Q: What does rev-vdW-DF2 give for CCCO adsorbed on the Rh(211) surface?
A: The d_min(C–Rh), adsorbate C to surface Rh is 1.99 Å, the C-C bond length of the adsorbed species is 1.42 Å and the C–O bond length in the adsorbate is 1.19 Å.